Calculated properties

## W₄Mo₃ [C2/m]
PBEsol results
DOS near EF (about ±0.4 eV): 0.547 states/eV per atom